orthorhombic BeSiN2, pressurized to 5 GPa by HSE06 -> computed E_gap 6.50 eV
CsRbCaThSe4 (P2/m) by r2SCAN+rVV10 -> computed E_gap 2.32 eV
InSbSeTe2 (Cm) by vdW-DF3-opt1 -> computed E_gap 0.00 eV
SnPtSe4 (Imma) by r2SCAN0 -> computed E_gap 1.87 eV
Pt3Cu2 (R-3m), pressurized to 8 GPa by PBEsol -> computed E_gap 0.00 eV
Ni2CuAuSn8 (I4/mmm) by HISS -> computed E_gap 0.00 eV
Na6Ga2As3P (Cm), using the Na6Al2As3P cell parameters by AM05 -> computed E_gap 0.87 eV
CO2 (C2) by HSE06 -> computed E_gap 9.97 eV
Ba2NiGe (Cm) by HSE06 -> computed E_gap 0.00 eV
Ga3P2As (I-4m2), -3% biaxial strain parallel to (001) by HSE06 -> computed E_gap 1.83 eV
YVCu2Te4 (P2/m) by r2SCAN -> computed E_gap 0.00 eV
Zr4ZnInN2 (P-6m2), using the Ti4ZnInN2 cell parameters by PBEsol -> computed E_gap 0.00 eV
SrNiAgZn (R3m) by HSE06 -> computed E_gap 0.00 eV
Rb2TaSBr5 (I4mm), using the Cs2TaSBr5 cell parameters by TASK -> computed E_gap 2.74 eV
Al4NP3 (P-4m2), using the Ga4NP3 cell parameters by HSE06 -> computed E_gap 1.79 eV
Mo3WO12 (Cm), pressurized to 6 GPa by DD-r2SCANH -> computed E_gap 2.76 eV
FeTaO4 (F222) by r2SCAN -> computed E_gap 2.06 eV
Cs3K2AuSb2 (R-3m), -1.2% biaxial strain in the (0001) plane by HSE06 -> computed E_gap 1.72 eV
Ca2MgTe3 (Cc) by HSE06 -> computed E_gap 3.60 eV
K3NaMoWO8 (P3m1) by DD-r2SCANH -> computed E_gap 8.37 eV
ZrZnGa (C2/m) by r2SCAN+D3(BJ)-ATM -> computed E_gap 0.00 eV
Ba2MgS2Cl2 (I4/mmm) by PBEsol -> computed E_gap 2.57 eV
HfZrV10 (C2/m), -1.6% biaxial strain parallel to (001) by PBEsol -> computed E_gap 0.00 eV
NaInS2 (I-42d) by GW (G0W0 from r2SCAN) -> computed E_gap 3.64 eV [expt.: NaInS2 (R-3m): band gap 2.3 eV]
ScAl4As5 (I-4) by HSE06 -> computed E_gap 2.31 eV
ScIr2Ga (Fm-3m), +2% biaxial strain in the (110) plane, other dimensions held by HSE06 -> computed E_gap 0.00 eV
Ti2ZnN MAX phase, (0001) in-plane biaxial strain of +2%, no out-of-plane cell relaxation by AM05 -> computed E_gap 0.00 eV
BaSiF6 (R-3m) by PBEsol -> computed E_gap 7.67 eV
CuPdP (P4/nmm) by PBEsol+DMFT -> computed E_gap 0.00 eV
Mg2GeO4 (Fd-3m), -1% biaxial strain parallel to (001) by HSE06 -> computed E_gap 5.33 eV [expt.: Mg2GeO4 (spinel, Fd-3m): optical gap 5.1 eV (film, spectroscopic ellipsometry)]
LiZnP (F-43m) by r2SCAN -> computed E_gap 1.58 eV [expt.: band gap 2.04 eV (direct)]
HfPbO4 (P-42_1m), using the HfSnO4 cell parameters by r2SCAN0 -> computed E_gap 4.27 eV